compound & space group & functional & result \\
\hline
NaCaTmBr6 & P-31c & r²SCAN+rVV10 & hole effective mass in the ab plane 7.0 mₑ; m*h,∥c 0.76 mₑ \\
Ca3C3Se & P3m1 & r2SCAN & hole effective mass in the ab plane 2.9 mₑ; m*h,∥c 15 mₑ \\
TaKSBr4 & C2 & r²SCAN+rVV10 & hole effective mass along [010] 1.4 mₑ; hole effective mass at 3° from the normal to the bc plane 3.2 mₑ; hole eff. mass (3° from c) 8.4 mₑ \\
CeSrTl2S4 & P2/m & r²SCAN+rVV10 & hole effective mass at 2° from the normal to the ab plane 0.41 mₑ; hole effective mass along [010] 0.76 mₑ; hole mass 2° off the a-axis 1.6 mₑ \\
CrTlGe2Br8 & P-3 & r²SCAN+U+rVV10 & hole effective mass in the ab plane 2.0 mₑ; m*h,∥c 8.5 mₑ \\
Zn3AsI2Cl & Pm & r²SCAN+rVV10 & hole effective mass along [010] 0.15 mₑ; m*h,∥c 1.6 mₑ; effective mass of holes in the a direction 5.9 mₑ \\
TiH2Br3 & P63/mmc & r²SCAN+U+rVV10 & hole effective mass in the ab plane 8.6 mₑ; m*h,∥c 1.1 mₑ \\
weberite-type NbGd3O7 & C2221 & r2SCAN & effective mass of holes in the a direction 1.3 mₑ; hole effective mass along [010] 3.0 mₑ; m*h,∥c 4.3 mₑ \\
ordered TlI0.2Br0.8 & I4/mmm & r²SCAN+rVV10 & hole effective mass in the ab plane 0.26 mₑ \\
CoCm2(SO4)2(TeO3)2 & P-1 & r²SCAN+U & hole mass 2° off the a-axis 5.4 mₑ; hole effective mass mh* at 15° to the [01−1] axis 22 mₑ \\
RuNa2O4 & P21/c & r2SCAN & hole effective mass along [010] 32 mₑ \\
CoLi2F5 & C2/c & r²SCAN+U & hole effective mass along [010] 11 mₑ; effective mass of holes in the [101] direction 42 mₑ \\